Computed values

Task: estimate the PET-MAD-S 1.6 (machine-learned potential) result for the (100) face of cubic GeTe [Fm-3m] (18.0 Å slab).
Answer: specific surface energy 0.06 J/m²

Task: estimate the PBEsol result for the (110) face of zincblende BP [F-43m] (12.8 Å slab).
Answer: specific surface energy 2.21 J/m²

Q: What does MACE-MPA-0+D3(BJ) (machine-learned potential) give for the (0001) face of GaInO3 [R-3] (14.1 Å slab)?
A: The specific surface energy is 1.55 J/m².

Task: estimate the PBEsol result for the (100) face of C2GeSi3 [Imm2] (6.2 Å slab).
Answer: specific surface energy 1.62 J/m²

Q: What does SCAN give for the (010) face of CrB-type GeY (21.5 Å slab) (remark: doubtful: it includes the strain energy of another functional's geometry)?
A: The specific surface energy is 1.06 J/m².

Q: What does PET-OMAD-S (machine-learned potential) give for the (11-20) face of N2NbTa [P-6m2] (8.9 Å slab)?
A: The specific surface energy is 2.55 J/m².

Task: estimate the MACE-MPA-0 (machine-learned potential) result for the (100) face of AlGaO3 [Pmn21] (9.2 Å slab) (remark: doubtful: the cells may differ in a second way, such as a distortion that only some of them made, so their differences needn't come from the stated change).
Answer: specific surface energy 0.90 J/m²

Q: What does vdW-DF-cx give for the (11-20) face of AgIn [P-6m2] (9.5 Å slab) (remark: doubtful: it includes the strain energy of another functional's geometry)?
A: The specific surface energy is 0.73 J/m².

Task: estimate the PBE+D3 result for the (010) surface of CdHgZnS3 [Cm] (6.1 Å film) (remark: doubtful: it includes the strain energy of another functional's geometry).
Answer: specific surface energy 0.63 J/m²

Q: What does SevenNet-0 (machine-learned potential) give for the (10-10) face of C2CrMo [P-3m1] (7.3 Å slab)?
A: The specific surface energy is 1.55 J/m².

Task: estimate the PBE result for the (100) surface of AgCuAs2Te2 [Pmn21] (6.5 Å film).
Answer: specific surface energy 0.19 J/m²

Task: estimate the PBE result for the (100) face of MgO2Zn [Pmn21] (4.9 Å slab) (remark: doubtful: it includes the strain energy of another functional's geometry).
Answer: specific surface energy 1.34 J/m²

Q: What does PBE give for the (010) face of GeNiTi [Pnma] (3.7 Å slab) (remark: doubtful: it includes the strain energy of another functional's geometry)?
A: The specific surface energy is 1.89 J/m².

Q: What does BLYP give for the (101) face of NiRu [P4/mmm] (4.2 Å slab) (remark: doubtful: it includes the strain energy of another functional's geometry)?
A: The specific surface energy is 1.52 J/m².

Q: What does PBEsol give for the (100) face of Al2As2Ga3P3 [Imm2] (3.9 Å slab)?
A: The specific surface energy is 0.68 J/m².

Q: What does PET-OMat-S (machine-learned potential) give for the (110) face of Si4TiW [F222] (8.2 Å slab)?
A: The specific surface energy is 2.35 J/m².